First-principles data

With HSE06@PBE, we obtain for a free-standing 2D crystal of trigonal InGaSSe (P3m1, No. 156) (1 ML) a calculated minimum direct band gap of 2.189 eV.
With r2SCAN meta-GGA, we obtain for monoclinic Mg7ZnO8 (P2/m, No. 10) a lattice parameter a of 5.150 Å, a b lattice parameter of 2.975 Å, a unit-cell edge length c of 9.862 Å and a conventional-cell β of 100.0 degrees.